Sn4Ge4SeSTe6 in No. 2
functional: HSE
remark: doubtful: the cell and its end members may not have kept one structure
mixing energy relative to Sn2Ge2SeTe3 and Sn2Ge2STe3 in the C2/m structure: 0.315 meV per atom